Compound & Symmetry & System & Theory & Result & experimental value \\
\hline
rutile-type zirconia & - & under biaxial strain of +3% in the (001) plane & DFT-PBEsol & lowest optical phonon at the zone centre (negative if imaginary) 121.1 cm⁻¹; mean lattice thermal conductivity at 300 K 11.38 W/(m K); lattice thermal conductivity across the c axis at 300 K 8.805 W/(m K); lattice thermal conductivity along the c axis at 300 K 16.54 W/(m K); mean lattice thermal conductivity at 300 K with a single isotope of each element 11.50 W/(m K) & unstrained ZrO2 (phase not stated): thermal conductivity = 2 W/(m K) (ceramic, stabilised), thermal conductivity = 2 W/(m K) (typical value) \\
BePbSb2 & I-42d & +2% biaxial strain in the (100) plane & PET-OMAD-S (machine-learned potential) & lowest optical phonon at the zone centre (negative if imaginary) 45.57 cm⁻¹ & - \\
MgHg2Zn5Se8 & P3m1 & - & DFT-r2SCAN & lowest optical phonon at the zone centre (negative if imaginary) 17.42 cm⁻¹; mean lattice thermal conductivity at 300 K 2.102 W/(m K); lattice thermal conductivity across the c axis at 300 K 2.724 W/(m K); lattice thermal conductivity along the c axis at 300 K 0.857 W/(m K); mean lattice thermal conductivity at 300 K with a single isotope of each element 2.182 W/(m K) & - \\
AgCuIn$_{2}$Te$_{4}$ & I$\bar{4}$2m & - & PET-OMat-S (machine-learned potential) & lowest optical phonon at the zone centre (negative if imaginary) 36.31 cm⁻¹ & - \\
TaNbMoRh & F$\bar{4}$3m & - & DFT-PBEsol & lowest optical phonon at the zone centre (negative if imaginary) 148.5 cm⁻¹; electron-phonon coupling constant λ 0.925; electrons' mean free path at 300 K 2.626 nm & - \\
SnGeSi$_{6}$ & Cm & - & DFT-r2SCAN & lowest optical phonon at the zone centre (negative if imaginary) 75.69 cm⁻¹ & - \\
SrAu$_{2}$AlSn & Imm2 & - & DFT-r2SCAN & lowest optical phonon at the zone centre (negative if imaginary) 29.83 cm⁻¹ & - \\
CsLuSe$_{2}$ & P6$_{3}$/mmc & - & DFT-r2SCAN & lowest optical phonon at the zone centre (negative if imaginary) 30.02 cm⁻¹; mean electronic relative permittivity 5.140; long-wavelength refractive index (mean over directions) 2.267; birefringence (extraordinary less ordinary index) -0.158 & - \\
CaPtSiGe2 & I4mm & +1.2% biaxial strain in the (110) plane & PET-OMat-S (machine-learned potential) & lowest optical phonon at the zone centre (negative if imaginary) 74.44 cm⁻¹ & - \\
NiGe & P213 & - & DFT-r2SCAN & lowest optical phonon at the zone centre (negative if imaginary) 81.58 cm⁻¹ & - \\
YV$_{2}$Ga$_{2}$ & I4/mmm & under 5 GPa pressure & DFT-PBEsol & lowest optical phonon at the zone centre (negative if imaginary) 149.7 cm⁻¹ & - \\
CaHe$_{2}$HfF$_{6}$ & Fm$\bar{3}$m & - & DFT-PBEsol & lowest optical phonon at the zone centre (negative if imaginary) 51.09 cm⁻¹; mean electronic relative permittivity 2.004; long-wavelength refractive index (mean over directions) 1.416; birefringence (extraordinary less ordinary index) 0.000 & - \\
Na3MnH6 & R-3 & under biaxial strain of -1.2% in the (11-20) plane & DFT-r2SCAN & lowest optical phonon at the zone centre (negative if imaginary) 114.6 cm⁻¹ & - \\
ScAg & Cmcm & - & PET-OMAD-S (machine-learned potential) & lowest optical phonon at the zone centre (negative if imaginary) 92.66 cm⁻¹ & - \\
ZnInAlS$_{4}$ & I$\bar{4}$ & under biaxial strain of +1.5% in the (100) plane & DFT-r2SCAN & lowest optical phonon at the zone centre (negative if imaginary) 90.48 cm⁻¹; mean electronic relative permittivity 5.070; long-wavelength refractive index (mean over directions) 2.252 & - \\
Si$_{5}$GeSn$_{4}$ & I$\bar{4}$m2 & - & DFT-PBEsol & lowest optical phonon at the zone centre (negative if imaginary) 54.35 cm⁻¹ & - \\